the reaction BNB* → BN* + B* on Ru(10-15) by r2SCAN+rVV10//rev-vdW-DF2 (remark: the same calculation in rev-vdW-DF2 missed its lab check) -> barrier height from the adsorbed reactant to the transition state 1.26 eV
chlorine abstraction from adsorbed Al(Me-amd)Cl by the aluminum/cobalt-terminated (110) face of CoAl to leave Al(Me-amd) and Cl on the surface, Me-amd: N,N'-dimethylacetamidinate by RPBE//rev-vdW-DF2 -> barrier height from the adsorbed reactant to the transition state 0.15 eV
the reaction IrO(hfac)* → Ir(hfac)* + O* on Ir(211), hfac: hexafluoroacetylacetonate by RPBE//rev-vdW-DF2 -> barrier height from the adsorbed reactant to the transition state 0.77 eV
dissociation step *CH3NC(CH3)NCH2 → *CH3CNCH3 + *CH2N on the (111) facet of Al3Sc terminated by both Al and Sc by RPBE//rev-vdW-DF2 -> barrier height from the adsorbed reactant to the transition state 1.08 eV, saddle-point energy with respect to the gaseous reactant -0.62 eV
bond-breaking step that turns adsorbed AlH(CH3)2Cl into adsorbed Al(CH3)2Cl plus hydrogen adatom on Al/Ni-terminated NiAl(110) by RPBE//rev-vdW-DF2 (remark: the saddle is mainly another motion than the bond's breaking) -> barrier height from the adsorbed reactant to the transition state 0.13 eV
loss of one Br atom from adsorbed BH2Br to the Mo(321) surface, leaving BH2* and Br* by RPBE//rev-vdW-DF2 -> barrier height from the adsorbed reactant to the transition state 0.00 eV, saddle-point energy with respect to the gaseous reactant -2.01 eV
surface reaction NH2* → NH* + H* on the Ni-terminated δ-Ni2Si(100) surface (axes b < a < c) by r2SCAN+rVV10//rev-vdW-DF2 (remark: the same calculation in rev-vdW-DF2 missed its lab check) -> barrier height from the adsorbed reactant to the transition state 1.62 eV
reaction Ta((CH3)3CN)(N(CH3)2)2* → Ta(N(CH3)2)2* + (CH3)3CN* on Al-terminated Al3Ta(110) by optB88-vdW//rev-vdW-DF2 (remark: the same calculation in rev-vdW-DF2 missed its lab check; the saddle has no imaginary mode on a rigid slab) -> barrier height from the adsorbed reactant to the transition state 1.22 eV
loss of one N atom from adsorbed CH3C(CH3)(O)N to the Cu(111) surface, leaving CH3C(CH3)O* and N* by RPBE//rev-vdW-DF2 -> barrier height from the adsorbed reactant to the transition state 0.51 eV
SiBr2I* → SiBrI* + Br* on the Si-terminated NbSi2(10-12) surface by RPBE//rev-vdW-DF2 -> barrier height from the adsorbed reactant to the transition state 0.29 eV
reaction Co(iPr-dad)2* → Co(iPr-dad)* + iPr-dad* on Si-terminated CoSi2(111) precovered with 4.0 I per nm², 1.49 nm² cell, iPr-dad: 1,4-diisopropyl-1,4-diazabutadiene by RPBE//rev-vdW-DF2 (remark: the path may rise further; only an estimate, as no saddle converged; the reactant is unbound in this method, so this means little) -> barrier height from the adsorbed reactant to the transition state 2.67 eV
loss of one H atom from adsorbed CHCHCHC to the Co(0001) surface, leaving CCHCHC* and H* by rev-vdW-DF2 (remark: this method missed its lab check) -> barrier height from the adsorbed reactant to the transition state 0.42 eV
the reaction HCOOH* → COOH* + H* on Rh(111) precovered with 9.9 CO per nm², 1.01 nm² cell by optB88-vdW//rev-vdW-DF2 (remark: the same calculation in rev-vdW-DF2 missed its lab check on clean surfaces' barriers) -> barrier height from the adsorbed reactant to the transition state 1.30 eV, reverse activation barrier from the separately adsorbed products 0.83 eV, saddle-point energy with respect to the gaseous reactant 0.33 eV
AlH(CH3)2I* → Al(CH3)2I* + H* on the Al-terminated Al3Ti(110) surface by r2SCAN+rVV10//rev-vdW-DF2 (remark: the same calculation in rev-vdW-DF2 missed its lab check; a bond is so stretched that an adsorbate may be little more than its pieces; the top lies below the separated reactants or products) -> barrier height from the adsorbed reactant to the transition state 0.07 eV
loss of one H atom from adsorbed WHCl5 to the W(110) surface, leaving WCl5* and H* by r2SCAN+rVV10//rev-vdW-DF2 (remark: the same calculation in rev-vdW-DF2 missed its lab check; a pose with a barely broken bond is lower; the saddle is mainly another motion than the bond's breaking) -> barrier height from the adsorbed reactant to the transition state 0.13 eV
formation of Mo(NH2)Br* and H* from Mo(NH3)Br* on the Mo/N-terminated β-Mo2N(001) slab by RPBE//rev-vdW-DF2 -> barrier height from the adsorbed reactant to the transition state 0.93 eV